Simulation summary

## Fr2PdF4 in P4/mmm, Al substituting for Pd, 1 in 4
r2SCAN+D3(BJ)-ATM results
net spin moment of the cell: 1 μB
largest spin moment on one atom: 0.395 μB

## InGa2Al4N7 in R3m, No. 160, V_Ga^× center (site 1 of 2), 42-atom host supercell
GGA-PBEsol results
net spin moment of the cell: 2.999 μB
largest spin moment on one atom: 0.553 μB

## CsK2YbP2O8 in P-3m1, No. 164, N_O center (site 1 of 2), substituted fraction x = 1/16
mBJ results
remark: 4f moments left out
net spin moment of the cell: 1 μB
largest spin moment on one atom: 0.685 μB

## GaAl4N5 in Cm, No. 8, V_N^× center (site 5 of 5), 50-atom host supercell
r2SCAN meta-GGA results
net spin moment of the cell: 1 μB
largest spin moment on one atom: 0.053 μB

## Mg4Zn4S5Se3 in P3m1, In substituting for Zn (site 4 of 4), 1 in 12
r2SCAN meta-GGA results
remark: doubtful
net spin moment of the cell: 0.094 μB
largest spin moment on one atom: 0.008 μB

## Fe2P2O7 in C2/m, Si substituting for P, 1 in 6
HSE06 hybrid DFT results
net spin moment of the cell: 25 μB
largest spin moment on one atom: 3.960 μB

## Li4RuH6 in R-3c, No. 167, Ru_Li^× center (8-fold site), 44-atom host supercell
LMBJ results
net spin moment of the cell: 1 μB
largest spin moment on one atom: 0.679 μB

## Li2NiCuO4 in P2/m, No. 10, V_O^× center (3-fold site), 32-atom host supercell
r2SCAN meta-GGA results
remark: doubtful
net spin moment of the cell: 1.568 μB

## WMo3Se5Te3 in Pm, No. 6, W_Te^× center (site 3 of 3), 24-atom host supercell
r2SCAN meta-GGA results
net spin moment of the cell: 2 μB
largest spin moment on one atom: 0.995 μB

## strontium orthostannate in P42/ncm, No. 138, Ga_Sn center, substituted fraction x = 1/4
GGA-PBEsol results
net spin moment of the cell: 1 μB
largest spin moment on one atom: 0.185 μB

## Cs2P2MnSe6 in P21/c, As substituting for Se (site 2 of 3), 8.33% As
GGA-PBEsol results
net spin moment of the cell: 9 μB
largest spin moment on one atom: 4.338 μB

## FeGa in R-3m, Ru substituting for Fe (site 1 of 3), 1 in 13
r2SCAN meta-GGA results
remark: doubtful
net spin moment of the cell: 30.59 μB

## ZnInAlTe4 in I-4, No. 82, Hf_In center, substituted fraction x = 1/5
DFT-LDA results
remark: doubtful: the moment doesn't fit the electron count, so bands are partly filled on this k-mesh
net spin moment of the cell: 0.765 μB
largest spin moment on one atom: 0.456 μB

## Cu3Nb2O8 in P-1, No. 2, Ir_Cu center (site 1 of 2), substituted fraction x = 1/6
AK13 results
remark: not the ground state
net spin moment of the cell: 4.003 μB
largest spin moment on one atom: 0.615 μB

## ScAlNb2O8 in Cm, neutral Al-on-Nb antisite (5-fold site), 36-atom cell
r2SCAN meta-GGA results
net spin moment of the cell: 2 μB
largest spin moment on one atom: 0.757 μB

## lutetium pyrosilicate in C2/m, No. 12, Mn_Lu center, substituted fraction x = 1/6
GAM results
net spin moment of the cell: 4 μB
largest spin moment on one atom: 3.863 μB